BEEF-vdW gives Ag_Mo in MoAl₅ (P6₃22, No. 182) (1 of 6 replaced) a N(E) within ~0.4 eV of EF of 0.282 states/eV per atom.